## β-silicon nitride (P6_3/m, hexagonal), titanium-hydrogen pair (Ti_Si–H_i), net spin 1 μB at charge 0 and 0 μB at charge -1, in a metastable form at charge 0
HSE06 + one-dimensional multiphonon theory results
remark: a lower electronic state was found; one vibration describes it poorly; from an extrapolated curve; other routes probably dominate; such values missed their lab check badly, and real capture can be far faster
direct multiphonon capture cross-section at 300 K (hole capture at charge -1): 2.1e-16 cm²
direct multiphonon capture cross-section at 150 K (hole capture at charge -1): 4.1e-16 cm²
direct multiphonon capture cross-section at 450 K (hole capture at charge -1): 1.4e-16 cm²
direct multiphonon capture coefficient at 300 K (hole capture at charge -1): 2.4e-09 cm³/s
activation energy of the capture cross-section near 300 K (hole capture at charge -1): -0.02 eV

## zincblende gallium phosphide (F-43m, cubic), tin on the phosphorus site, in its lowest form at each charge
DD-r²SCAN results
remark: the spin is unsure; not checked against measurements
relaxation volume (charge +1, Fermi level at the valence band top): 16.4 Å³
relaxation volume (charge +1, Fermi level at the conduction band bottom): 13.5 Å³
slope of the formation energy with tensile biaxial strain in the (001) plane (charge +1, Fermi level at the valence band top): -106 meV/%
slope of the formation energy with tensile strain under uniaxial stress along [110] (charge +1, Fermi level at the valence band top, minimum over orientations): -76 meV/%
slope of the formation energy with tensile strain under uniaxial stress along [110] (charge +1, Fermi level at the valence band top, maximum over orientations): -28 meV/%